DFT results

Q: What does r²SCAN give for Si at the Al position (site 1 of 2) in trigonal Ta$_{3}$Mo$_{3}$Al$_{2}$C$_{4}$ (P3m1) (doped with 25% silicon)?
A: The average DOS within approximately ±0.4 eV of the Fermi level is 0.491 states/eV per atom.

Q: What does GGA-PBEsol give for a (110) film of Cs (about 8 Å thick, with Ba for the outermost Cs)?
A: The average DOS within approximately ±0.2 eV of the Fermi level is 1.926 states/eV per atom.